In the lab, CoTe2 (Pnnm) shows a density of 8 g/cm³ (marcasite, from X-ray cell) and a cohesive energy of 3.1 eV per atom (marcasite, atomization enthalpy at 298 K, emf cell). We ran DFT-r2SCAN on mattagamite (CoTe2) and found that its density is 7.77 g/cm³, its cohesive energy is 3.26 eV/atom and its states at Fermi level is 0.25 per eV per atom.